First-principles data

AgK2 in P6/mmm was studied in HSE, where its formation enthalpy equals 0.20 eV per atom.